Simulation summary

Calculations on BHBr(ads) → BBr(ads) + H(ads) on the Mo(321) surface with rev-vdW-DF2 (remark: the barrier may be too low, as DFT didn't follow the whole path) yield a B-H bond length in the transition state (breaking bond) of 1.84 Å, a magnitude of the imaginary frequency at the transition state in the rigid-slab approximation of 518 cm^-1, a net adsorbate charge at the transition state from Bader analysis of -0.94 e and a ZPE correction to the forward barrier of -0.07 eV.